## an isolated pair of neutral He and Tl atoms, lowest electronic state found, classical scattering by the repulsive part of the potential, by centre-of-mass energy
scalar-relativistic r²SCAN results
remark: not checked against measurements
elastic momentum-transfer cross section Q_m at 100 eV: 1.93 Å²
elastic momentum-transfer cross section Q_m at 300 eV: 0.984 Å²
elastic momentum-transfer cross section Q_m at 1000 eV: 0.422 Å²
elastic momentum-transfer cross section Q_m at 3000 eV: 0.168 Å²

## an isolated pair of neutral Mn and Hg atoms, lowest electronic state found, classical scattering by the repulsive part of the potential, by centre-of-mass energy
scalar-relativistic ωB97M-V results
remark: not checked against measurements
elastic momentum-transfer cross section Q_m at 100 eV: 4.70 Å²
elastic momentum-transfer cross section Q_m at 300 eV: 2.88 Å²
elastic momentum-transfer cross section Q_m at 1000 eV: 1.61 Å²
elastic momentum-transfer cross section Q_m at 3000 eV: 0.890 Å²

## an isolated pair of neutral S and Zn atoms, lowest electronic state found, classical scattering by the repulsive part of the potential, by centre-of-mass energy
scalar-relativistic CCSD(T) results
remark: not checked against measurements
elastic momentum-transfer cross section Q_m at 100 eV: 3.05 Å²
elastic momentum-transfer cross section Q_m at 300 eV: 1.81 Å²
elastic momentum-transfer cross section Q_m at 1000 eV: 0.959 Å²
elastic momentum-transfer cross section Q_m at 3000 eV: 0.453 Å²

## pair of neutral P and Sn atoms in vacuum, lowest-energy state found, classical scattering from the repulsive branch, as a function of c.m. collision energy
scalar-relativistic CCSD(T) results
remark: not checked against measurements
elastic momentum-transfer cross section Q_m at 100 eV: 4.01 Å²
elastic momentum-transfer cross section Q_m at 300 eV: 2.42 Å²
elastic momentum-transfer cross section Q_m at 1000 eV: 1.27 Å²
elastic momentum-transfer cross section Q_m at 3000 eV: 0.608 Å²

## pair of neutral N and Kr atoms in vacuum, lowest-energy state found, classical scattering from the repulsive branch, as a function of c.m. collision energy
scalar-relativistic Hartree-Fock results
remark: not checked against measurements
elastic momentum-transfer cross section Q_m at 100 eV: 2.64 Å²
elastic momentum-transfer cross section Q_m at 300 eV: 1.52 Å²
elastic momentum-transfer cross section Q_m at 1000 eV: 0.690 Å²
elastic momentum-transfer cross section Q_m at 3000 eV: 0.301 Å²

## isolated Se⁰–Se⁰ atom pair, lowest-energy state found, classical scattering from the repulsive branch, as a function of c.m. collision energy
scalar-relativistic CCSD(T) results
remark: not checked against measurements
elastic momentum-transfer cross section Q_m at 100 eV: 4.19 Å²
elastic momentum-transfer cross section Q_m at 300 eV: 2.57 Å²

## an isolated pair of neutral N and P atoms, lowest electronic state found, classical scattering by the repulsive part of the potential, by centre-of-mass energy
scalar-relativistic MP2 results
remark: not checked against measurements
elastic momentum-transfer cross section Q_m at 100 eV: 2.01 Å²
elastic momentum-transfer cross section Q_m at 300 eV: 1.04 Å²
elastic momentum-transfer cross section Q_m at 1000 eV: 0.429 Å²
elastic momentum-transfer cross section Q_m at 3000 eV: 0.165 Å²

## pair of neutral Ga and Br atoms in vacuum, lowest-energy state found, classical scattering from the repulsive branch, as a function of c.m. collision energy
scalar-relativistic PBE0 results
remark: not checked against measurements
elastic momentum-transfer cross section Q_m at 100 eV: 3.93 Å²
elastic momentum-transfer cross section Q_m at 300 eV: 2.43 Å²
elastic momentum-transfer cross section Q_m at 1000 eV: 1.37 Å²
elastic momentum-transfer cross section Q_m at 3000 eV: 0.708 Å²

## pair of neutral Cr and Hf atoms in vacuum, lowest-energy state found, classical scattering from the repulsive branch, as a function of c.m. collision energy
scalar-relativistic CCSD(T) results
remark: not checked against measurements; less sure, as one determinant describes the pair poorly
elastic momentum-transfer cross section Q_m at 100 eV: 3.81 Å²
elastic momentum-transfer cross section Q_m at 300 eV: 2.52 Å²
elastic momentum-transfer cross section Q_m at 1000 eV: 1.47 Å²
elastic momentum-transfer cross section Q_m at 3000 eV: 0.806 Å²

## pair of neutral S and Sn atoms in vacuum, lowest-energy state found, classical scattering from the repulsive branch, as a function of c.m. collision energy
scalar-relativistic CCSD(T) results
remark: not checked against measurements
elastic momentum-transfer cross section Q_m at 100 eV: 4.14 Å²
elastic momentum-transfer cross section Q_m at 300 eV: 2.48 Å²
elastic momentum-transfer cross section Q_m at 1000 eV: 1.31 Å²
elastic momentum-transfer cross section Q_m at 3000 eV: 0.631 Å²

## pair of neutral P and Tl atoms in vacuum, lowest-energy state found, classical scattering from the repulsive branch, as a function of c.m. collision energy
scalar-relativistic Hartree-Fock results
remark: not checked against measurements
elastic momentum-transfer cross section Q_m at 100 eV: 4.28 Å²
elastic momentum-transfer cross section Q_m at 300 eV: 2.65 Å²
elastic momentum-transfer cross section Q_m at 1000 eV: 1.43 Å²
elastic momentum-transfer cross section Q_m at 3000 eV: 0.718 Å²

## pair of neutral Kr and Rh atoms in vacuum, lowest-energy state found, classical scattering from the repulsive branch, as a function of c.m. collision energy
scalar-relativistic MP2 results
remark: not checked against measurements; less sure, as one determinant describes the pair poorly
elastic momentum-transfer cross section Q_m at 100 eV: 4.60 Å²
elastic momentum-transfer cross section Q_m at 300 eV: 2.99 Å²
elastic momentum-transfer cross section Q_m at 1000 eV: 1.67 Å²
elastic momentum-transfer cross section Q_m at 3000 eV: 0.868 Å²

## pair of neutral H and Pb atoms in vacuum, lowest-energy state found, classical scattering from the repulsive branch, as a function of c.m. collision energy
scalar-relativistic PBE0 results
remark: not checked against measurements
elastic momentum-transfer cross section Q_m at 100 eV: 1.30 Å²
elastic momentum-transfer cross section Q_m at 300 eV: 0.634 Å²
elastic momentum-transfer cross section Q_m at 1000 eV: 0.246 Å²
elastic momentum-transfer cross section Q_m at 3000 eV: 0.0897 Å²

## pair of neutral Ag and Cd atoms in vacuum, lowest-energy state found, classical scattering from the repulsive branch, as a function of c.m. collision energy
scalar-relativistic Hartree-Fock results
remark: not checked against measurements
elastic momentum-transfer cross section Q_m at 100 eV: 5.46 Å²
elastic momentum-transfer cross section Q_m at 300 eV: 3.46 Å²
elastic momentum-transfer cross section Q_m at 1000 eV: 1.92 Å²
elastic momentum-transfer cross section Q_m at 3000 eV: 1.06 Å²

## pair of neutral Sr and Sb atoms in vacuum, lowest-energy state found, classical scattering from the repulsive branch, as a function of c.m. collision energy
scalar-relativistic PBE0 results
remark: not checked against measurements
elastic momentum-transfer cross section Q_m at 100 eV: 5.55 Å²
elastic momentum-transfer cross section Q_m at 300 eV: 3.39 Å²
elastic momentum-transfer cross section Q_m at 1000 eV: 1.85 Å²
elastic momentum-transfer cross section Q_m at 3000 eV: 0.977 Å²

## pair of neutral Nb and Pt atoms in vacuum, lowest-energy state found, classical scattering from the repulsive branch, as a function of c.m. collision energy
scalar-relativistic LDA results
remark: not checked against measurements
elastic momentum-transfer cross section Q_m at 100 eV: 4.87 Å²
elastic momentum-transfer cross section Q_m at 300 eV: 3.31 Å²
elastic momentum-transfer cross section Q_m at 1000 eV: 1.97 Å²
elastic momentum-transfer cross section Q_m at 3000 eV: 1.10 Å²

## an isolated pair of neutral Tc atoms, lowest electronic state found, classical scattering by the repulsive part of the potential, by centre-of-mass energy
scalar-relativistic PBE0 results
remark: not checked against measurements
elastic momentum-transfer cross section Q_m at 100 eV: 4.35 Å²
elastic momentum-transfer cross section Q_m at 300 eV: 2.96 Å²
elastic momentum-transfer cross section Q_m at 1000 eV: 1.76 Å²
elastic momentum-transfer cross section Q_m at 3000 eV: 0.942 Å²

## pair of neutral Hf and Ir atoms in vacuum, lowest-energy state found, classical scattering from the repulsive branch, as a function of c.m. collision energy
scalar-relativistic r²SCAN results
remark: not checked against measurements
elastic momentum-transfer cross section Q_m at 100 eV: 5.01 Å²
elastic momentum-transfer cross section Q_m at 300 eV: 3.47 Å²
elastic momentum-transfer cross section Q_m at 1000 eV: 2.13 Å²
elastic momentum-transfer cross section Q_m at 3000 eV: 1.27 Å²

## pair of neutral Ne and Ti atoms in vacuum, lowest-energy state found, classical scattering from the repulsive branch, as a function of c.m. collision energy
scalar-relativistic LDA results
remark: not checked against measurements
elastic momentum-transfer cross section Q_m at 100 eV: 2.50 Å²
elastic momentum-transfer cross section Q_m at 300 eV: 1.35 Å²
elastic momentum-transfer cross section Q_m at 1000 eV: 0.652 Å²
elastic momentum-transfer cross section Q_m at 3000 eV: 0.276 Å²

## an isolated pair of neutral He and Au atoms, lowest electronic state found, classical scattering by the repulsive part of the potential, by centre-of-mass energy
scalar-relativistic Hartree-Fock results
remark: not checked against measurements
elastic momentum-transfer cross section Q_m at 100 eV: 1.74 Å²
elastic momentum-transfer cross section Q_m at 300 eV: 0.930 Å²
elastic momentum-transfer cross section Q_m at 1000 eV: 0.408 Å²
elastic momentum-transfer cross section Q_m at 3000 eV: 0.163 Å²

## an isolated pair of neutral Br and Sr atoms, lowest electronic state found, classical scattering by the repulsive part of the potential, by centre-of-mass energy
scalar-relativistic PBE0 results
remark: not checked against measurements
elastic momentum-transfer cross section Q_m at 100 eV: 4.99 Å²
elastic momentum-transfer cross section Q_m at 300 eV: 2.94 Å²
elastic momentum-transfer cross section Q_m at 1000 eV: 1.51 Å²
elastic momentum-transfer cross section Q_m at 3000 eV: 0.798 Å²

## pair of neutral Ti and Zr atoms in vacuum, lowest-energy state found, classical scattering from the repulsive branch, as a function of c.m. collision energy
scalar-relativistic CCSD(T) results
remark: not checked against measurements; less sure, as one determinant describes the pair poorly
elastic momentum-transfer cross section Q_m at 100 eV: 3.89 Å²
elastic momentum-transfer cross section Q_m at 300 eV: 2.44 Å²
elastic momentum-transfer cross section Q_m at 1000 eV: 1.31 Å²
elastic momentum-transfer cross section Q_m at 3000 eV: 0.647 Å²

## pair of neutral V and Te atoms in vacuum, lowest-energy state found, classical scattering from the repulsive branch, as a function of c.m. collision energy
scalar-relativistic r²SCAN results
remark: not checked against measurements
elastic momentum-transfer cross section Q_m at 100 eV: 4.67 Å²
elastic momentum-transfer cross section Q_m at 300 eV: 2.87 Å²
elastic momentum-transfer cross section Q_m at 1000 eV: 1.47 Å²
elastic momentum-transfer cross section Q_m at 3000 eV: 0.762 Å²

## pair of neutral Be and Mn atoms in vacuum, lowest-energy state found, classical scattering from the repulsive branch, as a function of c.m. collision energy
scalar-relativistic PBE0 results
remark: not checked against measurements
elastic momentum-transfer cross section Q_m at 100 eV: 1.67 Å²
elastic momentum-transfer cross section Q_m at 300 eV: 0.888 Å²
elastic momentum-transfer cross section Q_m at 1000 eV: 0.366 Å²
elastic momentum-transfer cross section Q_m at 3000 eV: 0.143 Å²